## α-cristobalite SiO2(101) with 4.9 single silanols per nm², reaction O-H* + HfCp(NMe2)3 → O-Hf(C5H5)(NMe2)2* + HNMe2 (HfCp(NMe2)3 = (cyclopentadienyl)tris(dimethylamido)hafnium), 1.63 nm² cell
r²SCAN+rVV10 results
remark: this method missed its lab check on barriers; a lower path may exist
activation barrier relative to the adsorbed state: 0.11 eV
transition-state energy relative to the separated reactants: -1.04 eV

## bare (100) face of TiN, reaction C5H9O2* → C4H9* + CO2 at a full inhibitor layer of pivalic acid (bound by tBuCOOH → C5H9O2* + ½ H2; 3.9 per nm²), supercell area of 1.78 nm²
r²SCAN+rVV10 results
remark: this method missed its lab check on layers' densities and losses; from a constrained structure, not a true saddle; its electronic state is in doubt; the path was followed in a higher electronic state; the saddle may be that of another motion
reaction barrier: 3.34 eV

## amorphous HfO2 surface with an OH density of 6.7 nm⁻², reaction C6H4N3* + H* → benzotriazole at a full inhibitor layer of benzotriazole (bound by benzotriazole + OH* → C6H4N3* + H2O; 4.2 per nm²), supercell area of 1.19 nm²
optB88-vdW//r²SCAN+rVV10 results
remark: r2SCAN+rVV10 missed its lab check on layers' densities and losses; one patch of a glass that a learned potential made
reaction barrier: 0.36 eV
energy of reaction to the adsorbed products: 0.07 eV
energy of reaction to the separated products: 1.45 eV
desorption energy E_des of the gas-phase product: 1.38 eV

## pristine Cu(110), reaction MoCl5 → MoCl4* + Cl*, supercell area of 1.08 nm²
rev-vdW-DF2//r²SCAN+rVV10 results
remark: r2SCAN+rVV10 missed its lab check on barriers; the saddle may be that of another motion
activation barrier relative to the adsorbed state: 0.21 eV
transition-state energy relative to the separated reactants: -3.62 eV

## Si(100)-(2×1), with one H on each dimer atom, carrying the product of Ru(PhEt)(Et-chd) → Ru(PhEt)* + Et-chd, reaction RuH(PhEt)* + H2 → RuH(H2)* + PhEt, supercell area of 1.18 nm²
rev-vdW-DF2//r²SCAN+rVV10 results
remark: not checked against measurements; a lower path may exist; the precursor's own reaction is doubtful; the products lie above the transition state
activation barrier relative to the adsorbed state: 1.30 eV
transition-state energy relative to the separated reactants: 1.21 eV

## pristine Ru(0001), reaction [C5H14NSi]* + Hf(OiPr)4 → OiPr* + [C5H14NSi]Hf(OiPr)3* (Hf(OiPr)4 = tetraisopropoxohafnium) at a full inhibitor layer of (dimethylamino)trimethylsilane (bound by SiMe3(NMe2) → SiC5H14N* + ½ H2; 1.9 per nm²), supercell area of 1.57 nm²
rev-vdW-DF2//r²SCAN+rVV10 results
remark: not checked against measurements; an unconfirmed saddle
activation barrier relative to the adsorbed state: 2.35 eV

## pristine W(110), reaction Hf(MeCp)2Me2 → C14H19Hf* + H* (by C-H scission; Hf(MeCp)2Me2 = dimethylbis(methylcyclopentadienyl)hafnium) at a full inhibitor layer of acetic acid (bound by AcOH → C2H3O2* + ½ H2; 7.4 per nm²), less one molecule per cell,, supercell area of 1.48 nm²
r²SCAN+rVV10 results
remark: not checked against measurements; its electronic state is in doubt
activation barrier relative to the adsorbed state: 2.67 eV

## β-Si3N4(0001) with 6.0 OH and 6.0 NH per nm², carrying the product of Mo(cht)(CO)3 → Mo(cht)(CO)2* + CO, reaction Mo(cht)(CO)2* + H2 → Mo(cht)(CO)2(H2) (which leaves the surface), supercell area of 1.50 nm²
ωB97M-V//r²SCAN+rVV10 results
remark: not checked against measurements; the precursor's own reaction is doubtful; the slab has a lower form
activation barrier relative to the adsorbed state: 0.64 eV
transition-state energy relative to the separated reactants: 0.55 eV
reaction energy from the separated reactants to the adsorbed products: -0.04 eV
ΔE_rxn (separated reactants → separated products): 0.71 eV
desorption energy E_des of the gas-phase product: 0.75 eV

## bare β-Mo2N(001), reaction MoO2Cl2 → MoO2Cl* + Cl*, supercell area of 1.44 nm²
rev-vdW-DF2//r²SCAN+rVV10 results
remark: r2SCAN+rVV10 missed its lab check on barriers; its electronic state is in doubt; r2SCAN+rVV10's magnetism here may be an artefact; the slab has a lower form
activation barrier relative to the adsorbed state: 0.39 eV
transition-state energy relative to the separated reactants: -4.75 eV